{"compound": "one In atom inserted into a silicon-rich a-SiN:H network containing 13% hydrogen", "system": "charge state +1, averaged over cells", "method": "DD-PBE0 on r2SCAN geometries", "remark": "not checked against measurements; the glass is a bond-switching model; an electronic state is unsure; a lower path may be missing", "Em for migration 10 Å away from the lowest-energy site [eV]": 3.34}
{"compound": "an extra Na atom in amorphous sp²-bonded BN", "system": "charge +1, mean over cells", "method": "PBEsol on r2SCAN geometries", "remark": "not checked against measurements; the glass is a bond-switching model", "Em for migration 10 Å away from the lowest-energy site [eV]": 1.35}
{"compound": "copper interstitial in amorphous Al3O3N", "system": "charge state +1, averaged over cells", "method": "DD-PBE0 on r2SCAN geometries", "remark": "not checked against measurements; a learned potential made the glass", "Em for migration 10 Å away from the lowest-energy site [eV]": 2.39}
{"compound": "an extra Na atom in amorphous GeO2", "system": "charge +1, mean over cells", "method": "HSE06 on r2SCAN geometries", "remark": "not checked against measurements; a learned potential made the glass", "Em for migration 10 Å away from the lowest-energy site [eV]": 0.43}
{"compound": "extra Sr atom in organosilicate glass (SiCOH) with one methyl group to each Si", "system": "charge state +2, averaged over cells", "method": "PBEsol on r2SCAN geometries", "remark": "not checked against measurements; the glass is a bond-switching model; a saddle is unconfirmed", "Em for migration 10 Å away from the lowest-energy site [eV]": 1.62}
{"compound": "an extra Li atom in hydrogenated amorphous silicon carbonitride (SiCN:H) with 21% H", "system": "charge 0, mean over cells", "method": "DD-PBE0 on r2SCAN geometries", "remark": "not checked against measurements; the glass is a bond-switching model; charge or spin leaves the guest in some cells; the guest binds to a flaw of the glass in some cells", "Em for migration 10 Å away from the lowest-energy site [eV]": 1.29}
{"compound": "interstitial Cd atom in organosilicate glass (SiCOH) with 25% CH2 bridges", "system": "charge state 0, averaged over cells", "method": "DD-PBE0 on r2SCAN geometries", "remark": "not checked against measurements; the glass is a bond-switching model; a saddle is unconfirmed", "Em for migration 10 Å away from the lowest-energy site [eV]": 1.16}
{"compound": "interstitial Al atom in a-SiOₓ (x = 1.5)", "system": "charge state 0, averaged over cells", "method": "PBEsol on r2SCAN geometries", "remark": "not checked against measurements; the glass is a bond-switching model", "Em for migration 10 Å away from the lowest-energy site [eV]": 1.88}